Calculated properties

full-Heusler MgPd$_{2}$Sb(110) surface, 11.4 Å film
functional: HSE03+SOC
density of states within about 0.2 eV of the Fermi level: 0.324 states/eV per atom

Pd$_{2}$Au$_{8}$InSn (P$\bar{1}$)
functional: PET-OMat-S (machine-learned potential)
transverse speed of sound in a polycrystal: 1.083 km/s
elastic Debye temperature: 139.4 K

LiUN$_{2}$(001) surface (I4$_{1}$/amd), 11.0 Å film
functional: r²SCAN
remark: doubtful: it includes the strain energy of another functional's geometry
surface energy: 0.8 J/m²

LaYAgZn (P4mm)
functional: LDA
density of states within about 0.4 eV of the Fermi level: 0.935 states/eV per atom

Nb$_{5}$Ru$_{6}$Pt (C2/m)
functional: r²SCAN
lattice constant a: 8.056 Å
lattice constant b: 12.77 Å
lattice constant c: 4.296 Å

InAsS4 (I-4), Ru substituting for As, 1 in 5
functional: r²SCAN
lattice constant a: 5.777 Å
lattice constant c: 9.472 Å
mean distance from the doped site to its 4 nearest neighbours: 2.176 Å
change in volume per atom: 0.037 %

Sn$_{4}$GeSe$_{5}$(110) surface (I4), 13.1 Å film
functional: HISS
electron affinity: 3.6 eV

BaAuSn$_{3}$(100) surface (I4mm), 10.0 Å film
functional: GGA-PBEsol
work function: 3.8 eV

In2Al5Sb7 (I-4m2), Sn substituting for Al (site 3 of 3), 1 in 10
functional: LDA
remark: doubtful: it includes the strain energy of another functional's geometry
substitution energy: 1.0 eV

Cs$_{2}$LaLuS$_{4}$ (P$\bar{3}$m1), neutral V$_{\mathrm{La}}$, 32-atom cell
functional: r²SCAN
mean outward shift of the defect site's first shell of neighbours: 0.247 Å
largest shift of a host atom: 0.247 Å

Al$_{5}$P$_{2}$As$_{2}$Sb (R3m)
functional: LDA
hole mass (harmonic mean over directions): 0.280 m_e

V$_{2}$WSi$_{2}$(100) surface (P4/mbm), 12.9 Å film
functional: LDA
density of states within about 0.2 eV of the Fermi level: 0.755 states/eV per atom